Computed values

crystal & symmetry & case & theory & surface formation energy [J m-2] \\
\hline
SnGeTe$_{2}$ & No. 8 & (010)-oriented surface, 4.3 Å film & PET-OMat-S (machine-learned potential) & 0.2 \\
Ni$_{2}$Pd$_{3}$PtSi$_{3}$ & No. 38 & (010)-oriented surface, 15.8 Å film & SevenNet-l3i5 (machine-learned potential) & 1.6 \\